Simulation summary

| crystal | system | functional | remark | result |
|---|---|---|---|---|
| amorphous form of InGaZnO4 | Zn atom (bonded to 4 O; 2.63 Å from the defect) at an O vacancy (charge +2; the missing O was bonded to 2 In, 1 Ga and 1 Zn; nearest metals Ga at 2.1 Å, In at 2.4 Å, Zn at 2.6 Å, In at 2.8 Å and Zn at 3.2 Å) | HSE06 on r2SCAN geometries | such values missed their lab check; a learned potential made the glass; includes a lasting rearrangement of the glass | quadrupole coupling C_Q of ⁶⁷Zn 29.4 MHz |
| amorphous InZnO_x (In/Zn = 1/1) | Zn atom (bonded to 4 O at 1.87 to 2.30 Å), quenched structure 3, no defects | r2SCAN | such values missed their lab check; a learned potential made the glass; the sign means little, as η is near 1 | quadrupole coupling C_Q of ⁶⁷Zn 41.2 MHz; field-gradient asymmetry η 0.91 |
| amorphous In-Ga-Zn oxide (In:Ga:Zn = 2:1:2) | Zn atom (bonded to 4 O; 3.50 Å from the defect) at an O vacancy (charge 0; the missing O was bonded to 1 In and 2 Ga; nearest metals Ga at 1.2 Å, In at 1.9 Å, Ga at 2.1 Å, Ga at 3.3 Å and Zn at 3.4 Å) | HSE06 on r2SCAN geometries | such values missed their lab check; a learned potential made the glass; it may ionize in a larger cell | quadrupole coupling C_Q of ⁶⁷Zn 16.0 MHz |
| a-InGaZnO (In:Ga:Zn = 3:1:2) | Zn atom (bonded to 4 O; 2.90 Å from the defect) at an O vacancy holding one H (charge +1; as H on metal; the missing O was bonded to 1 In, 1 Ga and 2 Zn; nearest metals Ga at 1.7 Å, In at 2.2 Å, Zn at 2.9 Å, Zn at 3.0 Å and Zn at 3.0 Å) | HSE06 on r2SCAN geometries | such values missed their lab check; a learned potential made the glass; includes a lasting rearrangement of the glass | quadrupole coupling C_Q of ⁶⁷Zn 15.0 MHz |
| a-InGaZnO (In:Ga:Zn = 5:1:6) | Zn atom (bonded to 4 O; 3.69 Å from the defect) at an O vacancy holding one H (charge +1; as H on metal; the missing O was bonded to 2 In and 2 Zn; nearest metals Zn at 2.2 Å, In at 2.2 Å, Zn at 2.6 Å, Zn at 2.6 Å and In at 2.7 Å) | HSE06 on r2SCAN geometries | such values missed their lab check; a learned potential made the glass | quadrupole coupling C_Q of ⁶⁷Zn 15.2 MHz |
| a-InGaZnO (In:Ga:Zn = 1:3:2) | Zn atom (bonded to 5 O; 2.86 Å from the defect) at interstitial H (charge +1; as a hydroxyl; nearest metals Ga at 2.4 Å, Zn at 2.6 Å, In at 2.6 Å, Ga at 2.7 Å and Zn at 2.9 Å) | LAK on r2SCAN geometries | such values missed their lab check; a learned potential made the glass | quadrupole coupling C_Q of ⁶⁷Zn 22.1 MHz |
| amorphous InZnO_x (In/Zn = 1/3) | Zn atom (bonded to 5 O at 1.97 to 2.44 Å), quenched structure 2, no defects | r2SCAN with semicore states | such values missed their lab check; a learned potential made the glass | quadrupole coupling C_Q of ⁶⁷Zn 10.4 MHz |
| a-InGaZnO (In:Ga:Zn = 1:2:1) | Zn atom (bonded to 5 O; to 4 O without the defect; 3.38 Å from the defect) at interstitial H (charge -1; as H on metal; nearest metals Ga at 1.7 Å, In at 2.1 Å, In at 2.4 Å, Zn at 2.8 Å and In at 3.0 Å) | r2SCAN | such values missed their lab check; a learned potential made the glass; usually not the lowest form at this charge; includes a lasting rearrangement of the glass; the sign means little, as η is near 1 | quadrupole coupling C_Q of ⁶⁷Zn 24.1 MHz; field-gradient asymmetry η 0.92 |
| a-InGaZnO (In:Ga:Zn = 1:3:6) | Zn atom (bonded to 4 O; 3.02 Å from the defect) at interstitial H (charge -1; as a hydroxyl; nearest metals Zn at 2.5 Å, Zn at 2.6 Å, In at 2.7 Å, Ga at 3.0 Å and Zn at 3.0 Å) | LAK on r2SCAN geometries | such values missed their lab check; a learned potential made the glass; it may ionize in a larger cell; metals trap two of the electrons, and in HSE06 such forms are almost never as stable as charge +1; includes a lasting rearrangement of the glass; the sign means little, as η is near 1 | quadrupole coupling C_Q of ⁶⁷Zn 20.1 MHz |
| amorphous InZnO_x (In/Zn = 1/2) | Zn atom (bonded to 4 O; 3.57 Å from the defect) at an O vacancy holding one H (charge +1; as H on metal; the missing O was bonded to 1 In and 3 Zn; nearest metals Zn at 1.6 Å, Zn at 2.3 Å, In at 2.3 Å, Zn at 2.9 Å and Zn at 3.6 Å) | LAK on r2SCAN geometries | such values missed their lab check; a learned potential made the glass; includes a lasting rearrangement of the glass | quadrupole coupling C_Q of ⁶⁷Zn 24.2 MHz |
| a-InGaZnO (In:Ga:Zn = 5:1:3) | Zn atom (bonded to 4 O; 3.49 Å from the defect) at an O vacancy holding one H (charge -1; as H on metal; the missing O was bonded to 2 In, 1 Ga and 1 Zn; nearest metals In at 1.8 Å, In at 1.9 Å, In at 2.7 Å, In at 3.3 Å and Ga at 3.6 Å) | r2SCAN | such values missed their lab check; a learned potential made the glass; it may ionize in a larger cell; metals trap two of the electrons, and in HSE06 such forms are almost never as stable as charge +1 | quadrupole coupling C_Q of ⁶⁷Zn 16.1 MHz; field-gradient asymmetry η 0.89 |
| a-InGaZnO (In:Ga:Zn = 2:2:1) | Zn atom (bonded to 4 O at 1.99 to 2.10 Å), quenched structure 5, no defects | r2SCAN with semicore states | such values missed their lab check; a learned potential made the glass | quadrupole coupling C_Q of ⁶⁷Zn -15.8 MHz |
| amorphous InZnO_x (In/Zn = 1/5) | Zn atom (bonded to 5 O; to 4 O without the defect; 3.67 Å from the defect) at an O vacancy (charge +2; the missing O was bonded to 4 Zn; nearest metals Zn at 2.1 Å, Zn at 2.5 Å, Zn at 2.6 Å, Zn at 2.7 Å and Zn at 3.7 Å) | r2SCAN | such values missed their lab check; a learned potential made the glass; includes a lasting rearrangement of the glass | quadrupole coupling C_Q of ⁶⁷Zn -14.2 MHz; field-gradient asymmetry η 0.87 |
| a-InGaZnO (In:Ga:Zn = 4:2:3) | Zn atom (bonded to 4 O; to 5 O without the defect; 2.79 Å from the defect) at interstitial H (charge -1; as H on metal; nearest metals In at 1.8 Å, Ga at 2.3 Å, Ga at 2.7 Å, Zn at 2.8 Å and Zn at 3.0 Å) | HSE06 on r2SCAN geometries | such values missed their lab check; a learned potential made the glass; usually not the lowest form at this charge | quadrupole coupling C_Q of ⁶⁷Zn 36.6 MHz |
| a-InGaZnO (In:Ga:Zn = 2:1:3) | Zn atom (bonded to 5 O; 3.63 Å from the defect) at an O vacancy (charge +2; the missing O was bonded to 1 In, 1 Ga and 2 Zn; nearest metals Zn at 2.1 Å, Zn at 2.1 Å, In at 2.4 Å, Ga at 2.6 Å and In at 3.0 Å) | LAK on r2SCAN geometries | such values missed their lab check; a learned potential made the glass | quadrupole coupling C_Q of ⁶⁷Zn 14.4 MHz |
| a-InGaZnO (In:Ga:Zn = 1:1:4) | Zn atom (bonded to 4 O; 3.56 Å from the defect) at an O vacancy holding one H (charge -1; as H on metal; the missing O was bonded to 1 In, 1 Ga and 1 Zn; nearest metals Ga at 2.0 Å, In at 2.1 Å, Zn at 2.4 Å, In at 3.2 Å and Zn at 3.5 Å) | r2SCAN | such values missed their lab check; a learned potential made the glass; it may ionize in a larger cell; metals trap two of the electrons, and in HSE06 such forms are almost never as stable as charge +1 | quadrupole coupling C_Q of ⁶⁷Zn 28.6 MHz; field-gradient asymmetry η 0.36 |
| a-InGaZnO (In:Ga:Zn = 2:1:1) | Zn atom (bonded to 5 O; 2.59 Å from the defect) at interstitial H (charge +1; as a hydroxyl; nearest metals Zn at 2.4 Å, In at 2.6 Å, Zn at 2.6 Å, Ga at 2.7 Å and In at 2.8 Å) | LAK on r2SCAN geometries | such values missed their lab check; a learned potential made the glass; includes a lasting rearrangement of the glass | quadrupole coupling C_Q of ⁶⁷Zn 7.7 MHz |
| amorphous In-Ga-Zn oxide (In:Ga:Zn = 1:1:2) | Zn atom (neighbours O at 1.93, 1.93 and 2.06 Å; H at 1.71 Å; nearest metal Zn at 2.97 Å; 1.71 Å from the defect) at interstitial H (charge -1; as H on metal; nearest metals Zn at 1.7 Å, In at 1.9 Å, Zn at 3.2 Å, Ga at 3.3 Å and Ga at 3.3 Å) | r2SCAN | such values missed their lab check; a learned potential made the glass; usually not the lowest form at this charge; the sign means little, as η is near 1 | quadrupole coupling C_Q of ⁶⁷Zn -20.5 MHz; field-gradient asymmetry η 0.91 |
| a-InGaZnO (In:Ga:Zn = 3:1:1) | Zn atom (bonded to 4 O; 2.71 Å from the defect) at interstitial H (charge -1; as a hydroxyl; nearest metals Ga at 2.4 Å, Zn at 2.7 Å, Ga at 2.8 Å, Zn at 2.8 Å and Zn at 3.0 Å) | HSE06 on r2SCAN geometries | such values missed their lab check; a learned potential made the glass; it may ionize in a larger cell; metals trap two of the electrons, and in HSE06 such forms are almost never as stable as charge +1; includes a lasting rearrangement of the glass | quadrupole coupling C_Q of ⁶⁷Zn -15.7 MHz |
| amorphous In-Ga-Zn oxide (In:Ga:Zn = 1:4:1) | Zn atom (bonded to 4 O at 1.88 to 1.96 Å), defect-free, quenched sample 1 | HSE06 on r2SCAN geometries | such values missed their lab check; a learned potential made the glass | quadrupole coupling C_Q of ⁶⁷Zn -15.6 MHz |